{"formula": "CuI3", "sg": "P-1, no. 2", "case": "Va_I× (site 2 of 3), supercell size: 32 atoms, chemical potential limit: Cu-rich", "xc": "DFT-LDA", "remark": "doubtful: it includes the strain energy of another functional's geometry", "E_form [eV]": 0.61}
{"formula": "BaCuBi", "sg": "P63/mmc", "case": "neutral Ba vacancy, 24-atom cell, from the pure elements", "xc": "r2SCAN+SOC", "E_form [eV]": 3.49}
{"formula": "CHf3N3V", "sg": "Amm2, no. 38", "case": "neutral vanadium-on-Hf antisite defect (next to 1 C and 5 N), pure-element reservoirs, 32-atom supercell", "xc": "PET-OMat-S (machine-learned potential)", "E_form [eV]": 1.67}
{"formula": "Al6Cu6Ti", "sg": "C2/m, no. 12", "case": "Al_Cu× (site 2 of 2), pure-element reservoirs, 26-atom supercell", "xc": "GGA-PBEsol", "E_form [eV]": 0.55}